First-principles data

orthorhombic Al₃BSb₂As₂ [Pmm2], Ge atom occupying a B lattice site (Ge_B), 1 in 4
functional: PBE
a: 4.083 Å
b-axis length: 4.148 Å
lattice constant c: 11.68 Å
doped-site bond distance d_avg, averaged over the 4 nearest neighbours: 2.680 Å
relative variation of the volume per atom: 3.032 %

monoclinic ordered InP₀.₅As₀.₂₅Sb₀.₂₅ [Pm]
functional: PBEsol
a: 7.465 Å
b-axis length: 4.301 Å
lattice constant c: 7.482 Å
ρ: 5.263 g/cm3
nearest-neighbor distance averaged over all atoms: 2.593 Å
mean nearest-neighbour (NN) distance of indium for a coordination number of 4: 2.642 Å